DFT results

compound & functional & result \\
\hline
TiN deposited on a bilayer of 2.9-nm-thick HfO$_2$ atop 0.4-nm-thick SiO$_2$, with 1 Pt incorporated in the contact plane and 1 Al and 1 Y in the capping plane & LDA & V$_{th}$ 0.161 V; log₁₀ of the gate dielectric leakage -6.45 A/cm²; channel charge density 8.93 10¹²/cm²; Φ$_m$,eff 4.37 eV; work per unit area to separate the interface into two free surfaces 7.55 J m-2 \\
TiC/HfO$_2$ (1.8 nm)/SiO$_2$ (0.7 nm) gate stack with 3 N in the oxygen plane and 2 Al plus 2 Si in the contact plane & PBE & V$_{th}$ 0.746 V; log₁₀ of the gate dielectric leakage -7.12 A/cm²; Φ$_m$,eff 4.95 eV; work per unit area to separate the interface into two free surfaces 6.18 J m-2 \\